{"compound": "V_O defect in the vicinity of the interface between Al2O3 and the In-terminated (001) surface of InP", "system": "4.6 Å into the amorphous Al2O3 from interface 1, the upper cation-terminated (001) face of InP against Al2O3, at a site bonded to 3 Al", "method": "DFT-r2SCAN", "remark": "one site in one model; shallow levels aren't counted; a charge may be bound only by the small cell; a lower structure may be missing", "sole stable charge state within the InP band gap [e]": 2}
{"compound": "H_i near the HfO2/InP(001) interface with In termination", "system": "4.3 Å into the amorphous HfO2 from interface 1, the upper cation-terminated (001) face of InP against HfO2, bonded to 1 O at charge +1, bonded to 3 Hf at charge -1", "method": "DFT-r2SCAN", "remark": "one site in one model; shallow levels aren't counted; includes a wider rearrangement of the stack", "sole stable charge state within the InP band gap [e]": 1}